[DFT (r2SCAN)] ullmannite-type BiIrTe, 600 K: cubic forces at classical thermal displacements percent of harmonic = 18, four phonon percent of heat carrying phonons scattering = 6, tunnelling percent of conductivity = 1
[DFT (r2SCAN)] monoclinic AlNbO₄, 600 K: frequency below which heat is carried (50%) = 86 cm-1, frequency below which heat is carried (90%) = 306 cm-1
[DFT (r2SCAN)] Bi2 Ce1 Li3 (P3̄m1, no. 164), 300 K: lattice thermal conductivity within one 100 nm grain (a) = 3.2 W/(m K), lattice thermal conductivity within one 100 nm grain (b) = 3.2 W/(m K), lattice thermal conductivity within one 100 nm grain (c) = 2.2 W/(m K)
[r2SCAN + spin-orbit coupling] Cu2 O4 W1 (P1̄, no. 2) (remark: The undoped crystal's own electrons and holes change the coefficient by 10 μV/K or more up to 10¹⁹ per cm³ at 900 K, and the second set's often at heavier doping and lower temperature too. Those values, of which some even have their sign reversed, hang on the gap, and on giving electrons and holes the same relaxation time. r2SCAN usually makes a gap too narrow. HSE06 gives these bands a gap of 2.29 eV; The holes are so heavy that they may hop rather than move in bands, which the calculation assumes): undoped Seebeck coefficient (best conducting, 600 K) = -801 μV/K, undoped Seebeck coefficient (best conducting, 900 K) = -612 μV/K, undoped Seebeck coefficient (second, 600 K) = -425 μV/K, undoped Seebeck coefficient (second, 900 K) = -254 μV/K, undoped Seebeck coefficient (third, 600 K) = -113 μV/K, undoped Seebeck coefficient (third, 900 K) = -132 μV/K